PBEsol+D3 predicts that GaAlO3 (space group R-3) has an average volume per atom of 9.1 Å3/atom.